First-principles data

monazite-type BiPO4 by r2SCAN meta-GGA → r2SCAN phonon thermal conductivity in the a direction at 300 K from Boltzmann transport theory 1.68 W/m·K, phonon thermal conductivity along b at 300 K from r²SCAN Boltzmann transport calculations 1.35 W/m·K, lattice contribution to the c-axis thermal conductivity at 300 K from Boltzmann transport theory at the r2SCAN level 1.61 W/m·K, phonon mean-free-path at a normalised accumulated thermal conductivity of 0.5 at 300 K (Peierls–Boltzmann equation, r²SCAN) 2.4 nm, isotope-pure κph at T = 300 K, averaged over directions (BTE, r2SCAN) 1.45 W/m·K, four-phonon scattering fraction for heat-carrying modes at 300 K from the Boltzmann transport equation with r2SCAN 15.2 %
Cu2HgSiTe3S [Cm, monoclinic] by r2SCAN meta-GGA → G-modulus 24 GPa, modulus of elasticity 64 GPa
MgAs2 [I4122, tetragonal] by perturbation theory (r²SCAN) → ε_inf specified in the AMSET settings 9.3
CaNi2Cu3 [P6/mmm, hexagonal] by r2SCAN meta-GGA → net magnetic moment μ 0.00 μB/atom
Heusler Pd2HfIn, (111) face by DFT-LDA → surface energy γ 1.80 J m⁻²
Pb3CdNb2O9 [Cm] by G0W0 with spin-orbit coupling → calculated band gap 4.11 eV
Sc4SiTe3 [P2/c] by r2SCAN meta-GGA → cell volume per atom 24.4 Å³/atom
SrZr2O5 [Cmcm, orthorhombic] by HSE06, on the structure from r²SCAN, of the electrons alone, at long wavelengths → HSE06-calculated refractive-index anisotropy Δn 0.021, HSE06 refractive index 1.929
LiHf2N3 [Cmcm, orthorhombic] by r2SCAN meta-GGA → mass density 8.36 g/cc, energy relative to the most stable decomposition products 116 meV/atom, cohesive energy per atom 6.44 eV per atom
HfAs [Fm-3m, cubic] by r2SCAN meta-GGA → bulk modulus K 134 GPa
Zr4Co7Ge6 [Im-3m] by r2SCAN meta-GGA → G-modulus 107 GPa, modulus of elasticity 263 GPa
MnPd3Ge2 [Pnma, orthorhombic] by phonons alone in PBEsol, with the spins held in order, at 300 K → phonon-limited electron mean free path at 300 K 10.3 nm, ρph(300 K) 36.33 μΩ-cm
Mg2TaN3 [Cmc21, orthorhombic] by strained cells' stresses (r²SCAN+rVV10) → input longitudinal modulus for the AMSET calculation 204 GPa
Cs2Zn3F8 [Cmmm, orthorhombic] by r2SCAN meta-GGA → G-modulus 38 GPa, modulus of elasticity 97 GPa
NbCrGe [P-62m], (11-21) surface by r²SCAN+rVV10 → surface energy γ 2.12 J m⁻²
SrBi2Te4 [R-3m, rhombohedral] by vdW-DF3-opt2 → ΔHf -0.63 eV per atom